DFT results

1. amorphous In-Ga-Zn-O (In:Ga:Zn = 1:3:2), O atom (bonded to 1 In, 1 Ga and 1 Zn at 1.92 to 2.05 Å), quenched, defect-free, sample ID 8: r²SCAN with semicore states (remark: such values missed their lab check; a learned potential made the glass) nuclear quadrupole coupling constant C_Q of ¹⁷O 3.57 MHz
2. amorphous In-Ga-Zn-O (In:Ga:Zn = 3:2:1), O atom (bonded to 2 In and 2 Ga; 3.00 Å from the defect) at an O vacancy (charge +2; the missing O was bonded to 1 In and 2 Ga; nearest metals In at 2.2 Å, Ga at 2.4 Å, Ga at 3.2 Å, In at 3.7 Å and Ga at 3.8 Å): r²SCAN (remark: such values missed their lab check; a learned potential made the glass) nuclear quadrupole coupling constant C_Q of ¹⁷O -3.67 MHz, quadrupolar asymmetry parameter ηQ 0.07
3. amorphous gallium-zinc oxide (1:1 Ga:Zn), O atom (bonded to 1 Ga and 3 Zn; to 1 Ga and 2 Zn without the defect; 3.81 Å from the defect) at an O vacancy with one H 4.0 Å away (charge -1; as H on metal; the missing O was bonded to 2 Ga and 2 Zn; the metals nearest to the vacant site are Ga at 1.3 Å, Zn at 1.8 Å, Zn at 2.1 Å, Zn at 3.2 Å and Zn at 3.4 Å): LAK on r²SCAN geometries (remark: such values missed their lab check; a learned potential made the glass; metals trap two of the electrons) nuclear quadrupole coupling constant C_Q of ¹⁷O 1.97 MHz
4. amorphous In-Ga-Zn oxide (In:Ga:Zn = 2:1:2), O atom (bonded to 3 In and 1 Zn; 2.72 Å from the defect) at two interstitial H from a split H2 (charge 0; as one H on metal and a hydroxyl; the metals nearest to either H are Zn at 1.6 Å, In at 2.7 Å, In at 2.8 Å, Zn at 2.8 Å and In at 3.1 Å): HSE06 on r²SCAN geometries (remark: such values missed their lab check; a learned potential made the glass) nuclear quadrupole coupling constant C_Q of ¹⁷O -3.05 MHz
5. amorphous In-Ga oxide (In:Ga = 1:2), O atom (neighbours Ga at 2.02 Å (which has 4 O), In at 2.10 Å (5 O), Ga at 2.20 Å (5 O), In at 2.23 Å (5 O); 2.4 Å from the defect) at an O vacancy (charge 0; the missing O was bonded to 3 In and 1 Ga; nearest metals Ga at 1.8 Å, In at 2.0 Å, In at 2.0 Å, In at 2.8 Å and In at 3.6 Å): LAK on r²SCAN geometries (remark: such values missed their lab check; a learned potential made the glass) nuclear quadrupole coupling constant C_Q of ¹⁷O 3.00 MHz, quadrupolar asymmetry parameter ηQ 0.77
6. amorphous In2O3, O atom (bonded to 3 In; 2.80 Å from the defect) at an O vacancy holding two H (charge +2; as one H on metal and a hydroxyl; the missing O was bonded to 3 In; nearest metals In at 2.2 Å, In at 2.3 Å, In at 2.4 Å, In at 3.2 Å and In at 3.2 Å): LAK on r²SCAN geometries (remark: such values missed their lab check; a learned potential made the glass) nuclear quadrupole coupling constant C_Q of ¹⁷O 5.67 MHz
7. amorphous Ga-Zn oxide (Ga:Zn = 1:2), O atom (bonded to 1 Ga and 2 Zn; 3.03 Å from the defect) at interstitial H (charge -1; as H on metal; nearest metals Ga at 1.6 Å, Ga at 2.4 Å, Zn at 3.0 Å, Zn at 3.2 Å and Zn at 3.3 Å): LAK on r²SCAN geometries (remark: such values missed their lab check; a learned potential made the glass; usually not the lowest form at this charge; includes a lasting rearrangement of the glass) nuclear quadrupole coupling constant C_Q of ¹⁷O 4.35 MHz
8. amorphous indium-gallium oxide (2:1 In:Ga), O atom (bonded to 3 In and 1 Ga; 3.71 Å from the defect) at an O vacancy holding one H (charge -1; as H on metal; the missing O was bonded to 1 In and 2 Ga; nearest metals Ga at 1.7 Å, Ga at 1.9 Å, In at 1.9 Å, In at 3.2 Å and In at 3.3 Å): r²SCAN (remark: such values missed their lab check; a learned potential made the glass; it may ionize in a larger cell; metals trap two of the electrons, and in HSE06 such forms are almost never as stable as charge +1; the sign means little, as η is near 1) nuclear quadrupole coupling constant C_Q of ¹⁷O -2.25 MHz, quadrupolar asymmetry parameter ηQ 0.99
9. amorphous indium-gallium oxide (3:1 In:Ga), O atom (bonded to 4 In; 3.72 Å from the defect) at interstitial H (charge +1; as a hydroxyl; nearest metals In at 2.4 Å, In at 2.6 Å, Ga at 2.8 Å, In at 2.8 Å and In at 3.0 Å): r²SCAN (remark: such values missed their lab check; a learned potential made the glass; includes a lasting rearrangement of the glass; the sign means little, as η is near 1) nuclear quadrupole coupling constant C_Q of ¹⁷O 1.81 MHz, quadrupolar asymmetry parameter ηQ 0.97
10. amorphous In-Ga-Zn-O (In:Ga:Zn = 1:3:6), O atom (bonded to 1 Ga and 3 Zn at 1.83 to 2.06 Å), quenched, defect-free, sample ID 7: r²SCAN with semicore states (remark: such values missed their lab check; a learned potential made the glass) nuclear quadrupole coupling constant C_Q of ¹⁷O 2.82 MHz
11. amorphous InGaZnO4, O atom (bonded to 2 In and 1 Ga; 3.99 Å from the defect) at interstitial H (charge +1; as a hydroxyl; nearest metals Ga at 2.5 Å, Ga at 2.5 Å, In at 2.8 Å, In at 2.8 Å and Ga at 3.2 Å): LAK on r²SCAN geometries (remark: such values missed their lab check; a learned potential made the glass; includes a lasting rearrangement of the glass) nuclear quadrupole coupling constant C_Q of ¹⁷O 4.85 MHz
12. amorphous In-Ga-Zn-O (In:Ga:Zn = 3:1:2), O atom (bonded to 4 In; 3.50 Å from the defect) at an O vacancy holding two H (charge +2; as one H on metal and a hydroxyl; the missing O was bonded to 1 In and 2 Zn; nearest metals Zn at 1.9 Å, Zn at 2.0 Å, In at 2.1 Å, In at 3.3 Å and Ga at 3.4 Å): LAK on r²SCAN geometries (remark: such values missed their lab check; a learned potential made the glass) nuclear quadrupole coupling constant C_Q of ¹⁷O 4.15 MHz
13. amorphous indium-gallium oxide (1:5 In:Ga), O atom (bonded to 2 In and 1 Ga; to 2 In and 2 Ga without the defect; 2.08 Å from the defect) at interstitial H (charge +1; as a hydroxyl; nearest metals Ga at 2.4 Å, Ga at 2.5 Å, Ga at 2.9 Å, In at 3.0 Å and Ga at 3.1 Å): r²SCAN (remark: such values missed their lab check; a learned potential made the glass; includes a lasting rearrangement of the glass) nuclear quadrupole coupling constant C_Q of ¹⁷O -3.50 MHz, quadrupolar asymmetry parameter ηQ 0.66
14. amorphous In-Ga-Zn-O (In:Ga:Zn = 4:1:1), O atom (bonded to 1 In and 2 Ga; 2.95 Å from the defect) at an O vacancy holding one H (charge +1; as H on metal; the missing O was bonded to 2 In, 1 Ga and 1 Zn; nearest metals Ga at 1.9 Å, In at 2.3 Å, Zn at 2.5 Å, In at 2.7 Å and In at 3.9 Å): r²SCAN (remark: such values missed their lab check; a learned potential made the glass) nuclear quadrupole coupling constant C_Q of ¹⁷O 5.97 MHz, quadrupolar asymmetry parameter ηQ 0.61
15. amorphous indium-zinc oxide (2:1 In:Zn), O atom (bonded to 3 In and 1 Zn; 3.33 Å from the defect) at an O vacancy holding one H (charge -1; as H on metal; the missing O was bonded to 4 In; nearest metals In at 2.0 Å, In at 2.2 Å, In at 2.3 Å, In at 2.6 Å and Zn at 3.5 Å): r²SCAN (remark: such values missed their lab check; a learned potential made the glass; it may ionize in a larger cell; metals trap two of the electrons, and in HSE06 such forms are almost never as stable as charge +1) nuclear quadrupole coupling constant C_Q of ¹⁷O 1.08 MHz, quadrupolar asymmetry parameter ηQ 0.62
16. amorphous In-Ga-Zn-O (In:Ga:Zn = 1:2:1), O atom (bonded to 3 In; 3.08 Å from the defect) at an O vacancy (charge 0; the missing O was bonded to 2 In, 1 Ga and 1 Zn; nearest metals Zn at 1.7 Å, In at 2.1 Å, In at 2.1 Å, Ga at 2.5 Å and In at 3.3 Å): r²SCAN (remark: such values missed their lab check; a learned potential made the glass) nuclear quadrupole coupling constant C_Q of ¹⁷O 5.22 MHz, quadrupolar asymmetry parameter ηQ 0.52